When NaCl-type SmO is calculated with PBEsol, the bulk modulus is 123 GPa.

We ran LDA on PtFe2 (space group C2/m, monoclinic) and found that its density of states within about 0.2 eV of the Fermi level is 0.962 states/eV per atom, its spin polarisation near the Fermi level is -43.72 % and its largest spin moment on one atom is 2.687 μB.

We ran PBEsol on PtZn3SiS2 (space group R-3m) and found that its volume is 16.8 Å³/atom.

In the lab, Pd (Fm-3m) shows a C44 of 70.8 GPa (fcc, single crystal). When fcc palladium is calculated with PBE, the elastic constant C44 is 63.80 GPa.

Experimentally, SiO2 (phase not stated) has an electronic permittivity of 2.3 (from n squared). When orthorhombic tridymite (SiO2) (space group C2221) is calculated with PBEsol, the lowest optical phonon at the zone centre (negative if imaginary) is 44.92 cm⁻¹ and the mean electronic relative permittivity is 2.215.

When ScAlO3 (space group R32) (-1.2% uniaxial strain along [0001]) is calculated with optB88-vdW (remark: doubtful), the hole mass (harmonic mean over directions) is 1.201 m_e.

When Sr2HfSnO6 (space group P4/mmm) is calculated with PBEsol, the volume is 13.6 Å³/atom.

When HgZnO2 (space group P3m1) is calculated with r2SCAN, the volume is 14.2 Å³/atom.

Experimentally, Ga2O3 (C2/m) has a formation enthalpy of -1090 kJ/mol. When beta-gallium(III) oxide is calculated with PBEsol+D3 (remark: doubtful: it includes the strain energy of another functional's geometry), the energy of formation is -1.93 eV/atom.

We ran MACE-MPA-0 (machine-learned potential) on lithium bismuthate (LiBiO3) (space group R3c, rhombohedral) (remark: without LO-TO splitting) and found that its top optical phonon is 617 cm-1.

We ran HSE03 on a two-dimensional crystal of HfSnSe2Te2 (remark: doubtful: this k-mesh is coarse for a metal) and found that its work function is 5.60 eV.

When Li2CrF5 (space group C2/c, monoclinic) is calculated with PBE+U, the energy of formation is -3.15 eV/atom.

We ran PET-OMAD-S (machine-learned potential) on In2AlSbAs2 (space group P3m1) and found that its elastic constant C44 is 22.15 GPa.

When InAuO (space group P-42m) (at 6 GPa) is calculated with PBEsol, the volume is 18.2 Å³/atom.

When NaYBi (space group I4/mmm, tetragonal) (-3% biaxial strain in the (001) plane) is calculated with PBE, the volume is 28.2 Å³/atom.

When HfTiZr2O8 (space group I-42m, tetragonal) (+1.5% biaxial strain in the (001) plane) is calculated with r2SCAN, the volume is 11.2 Å³/atom.

We ran TPSS on HfZrO4 (space group P4/mmm) and found that its computed smallest direct gap is 3.503 eV.

When SnGePb6 (space group P-42m, tetragonal) is calculated with r2SCAN, the lattice constant a is 6.726 Å, the lattice constant c is 6.815 Å, the density is 7.726 g/cm³, the mean distance to the nearest neighbour is 2.862 Å, the shortest distance from Pb to its first shell of neighbours is 2.797 Å and the longest distance from Pb to its first shell of neighbours is 2.988 Å.

In experiments on GaAs (F-43m), the band gap is 1.42 eV (300 K, bulk). When cubic gallium(III) arsenide is calculated with PBE0, the computed band gap is 1.27 eV.

Experimentally, LiCl (Fm-3m) has a band gap of 9.4 eV (rock salt, mostly low-temperature values). When B1 lithium chloride is calculated with GW (G0W0@LDA), the computed band gap is 9.04 eV.

When NbWMo2S8 (space group Pmm2, orthorhombic) (-3% biaxial strain in the (010) plane) is calculated with optB88-vdW, the density of states within about 0.4 eV of the Fermi level is 0.242 states/eV per atom.

We ran PBE on HgCd2Zn2S5 (space group R3m, rhombohedral) and found that its mean electron mass is 0.10 m_e.

When Sc2Ta2Al3 (space group P6/mmm, hexagonal) (+1% biaxial strain in the (0001) plane, other dimensions held) is calculated with PBEsol, the mean distance to the nearest neighbour is 2.721 Å, the shortest distance from Ta to its first shell of neighbours is 2.519 Å and the longest distance from Ta to its first shell of neighbours is 3.299 Å.

When TiMoCSn (space group Pmm2, orthorhombic) (at 6 GPa) is calculated with PBEsol, the density of states within about 0.2 eV of the Fermi level is 0.948 states/eV per atom.